First-principles data

Calculations on 27R-silicon carbide [R3m, No. 160] (under biaxial strain of +2% in the (0001) plane) with DFT-r2SCAN yield a strain component in the direction normal to (0001) of -0.326 %. Calculations on WSeTe [P3m1, No. 156] with rev-vdW-DF2 yield a cell length a of 3.418 Å, a c lattice constant of 27.37 Å, a ρ of 9.365 g/cm^3, a mean NN distance of 2.625 Å, a shortest bond length from W to its first coordination sphere of 2.554 Å and a maximum distance from W to its first-shell neighbors of 2.724 Å. With DFT-r2SCAN, we obtain for ZrCuSiAs [P4/nmm, No. 129] (under biaxial strain of -1% in the (001) plane) a cell volume per atom of 16.0 Å^3/atom. With DFT (LDA), we obtain for SnGe2Se3 [C2/m, No. 12] (under biaxial strain of +1.5% in the (010) plane) an E_strained − E_unstrained of 4.153 meV/atom and a mean biaxial stress (tension positive) of 1.906 GPa. With SevenNet-0 (machine-learned potential), we obtain for Ni3Cu [R-3m, No. 166] a cell volume per atom of 11.0 Å^3/atom. With MACE-MPA-0+D3(BJ) (machine-learned potential), we obtain for ordered Cd0.25Zn0.75O [P1, No. 1] a cell volume per atom of 13.2 Å^3/atom. In experiments on unstrained Gd2O3 (Ia-3), the band gap is 5.3 eV (approximate). With PBE0, we obtain for gadolinium(III) oxide [P-3m1, No. 164] (in the Y2O3 lattice) a calculated Eg of 6.36 eV. Calculations on Y3AlO6 [R3] with DFT-HSE06 yield a calculated direct band gap of 6.363 eV.